Calculated properties

Calculations on the initial uptake of bis(tert-butylimido)bis(dimethylamido)molybdenum after the inhibitor acetic acid (100 Pa; a layer with a one-molecule gap in each cell wherever it stays) on bare W(110) versus amorphous Si3N4 with 4.3 NH2 and 4.3 NH per nm² (precursor at 10 Pa) with transition-state theory on rev-vdW-DF2//r2SCAN+rVV10 (no better than guessing on published processes) (remark: this method missed its lab check on sticking probabilities; first steps on ideal surfaces, not a film's selectivity; one patch of a glass that a learned potential made; the slab has a lower form; this approach missed its lab check on selectivity; uptake on Si3N4 is rough; uptake on W(110) is rough) yield a log10 of the uptake rate on W(110) over that on Si3N4 (150 °C) of -39.2, a log10 of the uptake rate on W(110) over that on Si3N4 (250 °C) of -31.7 and a log10 of the uptake rate on W(110) over that on Si3N4 (350 °C) of -26.6.